| Crystal | Space group | Theory | Distance from boron to the closest atom in its first coordination shell [Å] | Longest center-to-vertex distance in the B coordination polyhedron [Å] |
|---|---|---|---|---|
| AlB5N6 | Cm | LDA | 1.489 | 1.628 |
| iron cobalt nickel boride FeCo₂NiB₂ | Cm, #8 | PBEsol | 2.085 | 2.135 |